DFT results

Compound & Case & Theory & Remark & Result \\
\hline
H interstitial near the a-SiO$_{2}$/β-Ga$_{2}$O$_{3}$(010) interface & within amorphous SiO$_{2}$, 1.6 Å off interface 2, attached to 1 O in charge state q = +1, to 1 Ga in charge state q = -1 & hybrid DFT (HSE06) & one site in one model; a metastable level; the H stays a proton, with its electrons on the stack's own atoms; its depth differs with its charge; this method missed its lab check & E(0/-1) − E$_{V}$(β-Ga$_{2}$O$_{3}$) 3.15 eV; transition level below conduction band of β-Ga2O3 (0/-1) 1.04 eV; ε(0/-1) − E$_{VBM}$, a-SiO$_{2}$ 2.95 eV; separation between the amorphous SiO$_{2}$ conduction-band edge and the 0/-1 trap level, E$_{C}$ − E$_{t}$ 4.52 eV \\
interstitial O near the interface of amorphous Al2O3 on β-Ga2O3(-201) & 3.1 Å into the amorphous Al2O3 from interface 1, bonded to 2 Al + 1 O at charge +2, bonded to 3 Al at charge -2 & DFT (r2SCAN) & one site in one model; a metastable level in HSE06; its depth differs with its charge; the same calculation in HSE06 missed its lab check & E(0/-1) − E$_{V}$(β-Ga$_{2}$O$_{3}$) 2.19 eV; E(-1/-2) − E$_{V}$(β-Ga$_{2}$O$_{3}$) 1.82 eV \\